DFT results

Crystal & Theory & Remark & Result \\
\hline
rock-salt ErAs(100)/rhombohedral CaCN$_2$(01$\bar{1}$2) junction & r²SCAN+rVV10 & this method failed a lab check: work of separation & work of separation (WoS) 0.68 J m⁻² \\
MAX-phase Ti$_2$AlN(0001)/orthorhombic GeAsSe(001) junction & r²SCAN+rVV10 & this method failed a lab check: work of separation & work of separation (WoS) 2.50 J m⁻² \\
tetragonal ZnSnP$_2$(110)/tetragonal MgSiAs$_2$(110) junction & r²SCAN+rVV10 & - & interfacial separation energy per unit area 1.10 J m⁻²; shortest interatomic distance across the interface 2.27 Å; dipole at the interface 0.27 eV \\
tetragonal Ga$_2$AsP(001) [zincblende (100)]/spinel MgIn$_2$S$_4$(100) junction & r²SCAN+rVV10 & - & work of separation (WoS) 0.71 J m⁻²; shortest interatomic distance across the interface 2.20 Å; interfacial dipole energy -0.60 eV \\
Cu$_3$Au(111) on a Pt$_2$Si(100) substrate & r²SCAN+rVV10 & - & interfacial cleavage energy 2.98 J m⁻²; work of adhesion W$_{ad}$ (at most 2γ_metal) 2.98 J m⁻²; contact angle θ 34 degrees; equilibrium interfacial distance d$_0$ 2.08 Å \\
Cu(111) on Mo2N(001) (anti-anatase structure) & r²SCAN+rVV10 & - & interfacial cleavage energy 3.00 J m⁻²; work of adhesion W$_{ad}$ (at most 2γ_metal) 3.00 J m⁻²; contact angle θ 52 degrees; equilibrium interfacial distance d$_0$ 2.26 Å \\
monoclinic AlGa$_3$N$_4$(010) [wurtzite (11-20)]/ε-GaSe(0001) junction & r²SCAN+rVV10 & - & work of separation (WoS) 0.29 J m⁻²; shortest interatomic distance across the interface 3.13 Å; interfacial dipole energy 0.34 eV \\
cubic VH$_2$(111)/orthorhombic Ag$_2$SeO$_4$(001) junction & r²SCAN+rVV10 & this method failed a lab check: work of separation & work of separation (WoS) 1.19 J m⁻² \\
tetragonal TiAl$_3$(001)/tetragonal Ta$_2$Se(001) junction & r²SCAN+rVV10 & - & work of separation (WoS) 1.21 J m⁻²; shortest interatomic distance across the interface 2.47 Å; Φ(TiAl$_3$) − Φ(Ta$_2$Se) 0.65 eV \\
2L-MoTe$_2$ & r²SCAN+rVV10 & this method failed a lab check: work of separation & reversible work of separation per unit interface area 0.359 J m⁻² \\
Ir(001) on a graphite-type C(0001) substrate & r²SCAN+rVV10 & this method failed its lab check & interfacial cleavage energy 0.70 J m⁻²; work of adhesion W$_{ad}$ (at most 2γ_metal) 0.70 J m⁻²; contact angle θ 143 degrees \\
AuCu3-type TmIn$_3$(100)/cubic Rb$_2$PbCl$_6$(100) junction & r²SCAN+rVV10 & this method failed a lab check: work of separation & work of separation (WoS) 0.35 J m⁻² \\